First-principles data

Compound & Space group & Theory & Result & lab value \\
\hline
YAgBi2 & P4/nmm & r2SCAN+rVV10 & crystallographic density Dx 9.84 g/cc; energy relative to the most stable decomposition products 36 meV/atom; cohesion energy 3.69 eV atom⁻¹; electronic DOS g(EF) 0.36 per eV per atom & - \\
hexagonal ScOsP & No. 189 & r²SCAN & crystallographic density Dx 9.86 g/cc; cohesion energy 6.27 eV atom⁻¹; electronic DOS g(EF) 0.31 per eV per atom & - \\
rhombohedral Cu5Ge & No. 155 & r2SCAN+rVV10 & crystallographic density Dx 9.11 g/cc; energy relative to the most stable decomposition products 0 meV/atom; cohesion energy 4.12 eV atom⁻¹; electronic DOS g(EF) 0.29 per eV per atom & - \\
Ca7Zr8Sb(BO3)16 & P-1 & PBE0 & crystallographic density Dx 3.74 g/cc; energy relative to the most stable decomposition products 45 meV/atom & - \\
β′-As2Te3 & P21/m & r2SCAN+rVV10 & crystallographic density Dx 6.18 g/cc; energy relative to the most stable decomposition products 16 meV/atom; cohesion energy 2.72 eV atom⁻¹ & As2Te3 (C2/m): density = 6 g/cm³ (300 K), cohesive energy = 2.64 eV per atom (heats of formation) \\
2-MnP4 & - & r²SCAN & crystallographic density Dx 4.10 g/cc; energy relative to the most stable decomposition products -69 meV/atom; cohesion energy 3.70 eV atom⁻¹ & density = 4.065 g/cm³ (triclinic 2-layer (2L), 298 K, X-ray density) \\
tetragonal Y4BiTe3 & No. 139 & r2SCAN+rVV10 & crystallographic density Dx 6.68 g/cc; energy relative to the most stable decomposition products 18 meV/atom; cohesion energy 4.89 eV atom⁻¹; electronic DOS g(EF) 0.51 per eV per atom & - \\
orthorhombic ordered Na0.5Li0.5AuGe & No. 44 & r²SCAN & crystallographic density Dx 8.30 g/cc; energy relative to the most stable decomposition products 6 meV/atom; cohesion energy 3.22 eV atom⁻¹; electronic DOS g(EF) 0.25 per eV per atom & - \\
Ba18Sr35CaO54 & P1 & r²SCAN & crystallographic density Dx 5.38 g/cc; energy relative to the most stable decomposition products 23 meV/atom; cohesion energy 5.25 eV atom⁻¹ & - \\
monoclinic Zn2TeO5 & No. 15 & r²SCAN & crystallographic density Dx 6.29 g/cc; energy relative to the most stable decomposition products 20 meV/atom; cohesion energy 3.80 eV atom⁻¹ & - \\
Gd5Pd2Sb & I4/mcm & r²SCAN & crystallographic density Dx 8.78 g/cc; energy relative to the most stable decomposition products 30 meV/atom; cohesion energy 4.63 eV atom⁻¹; electronic DOS g(EF) 0.96 per eV per atom & - \\
orthorhombic ordered TlTe0.5S1.5 & No. 62 & r2SCAN+rVV10 & crystallographic density Dx 6.44 g/cc; energy relative to the most stable decomposition products -34 meV/atom; cohesion energy 3.02 eV atom⁻¹ & - \\
orthorhombic Ag2BeSiO4 & No. 29 & r²SCAN & crystallographic density Dx 5.92 g/cc; energy relative to the most stable decomposition products 26 meV/atom; cohesion energy 5.11 eV atom⁻¹ & - \\
cubic ordered Ge0.125Si0.875 & No. 199 & r²SCAN & crystallographic density Dx 2.74 g/cc; energy relative to the most stable decomposition products 3 meV/atom; cohesion energy 4.57 eV atom⁻¹ & - \\
BaMg2S3 & C2/m & r2SCAN+rVV10 & crystallographic density Dx 3.52 g/cc; energy relative to the most stable decomposition products 74 meV/atom; cohesion energy 4.38 eV atom⁻¹ & - \\
YRuSi2 & P21/m & GGA-PBEsol & crystallographic density Dx 5.90 g/cc; energy relative to the most stable decomposition products 29 meV/atom; electronic DOS g(EF) 0.42 per eV per atom & - \\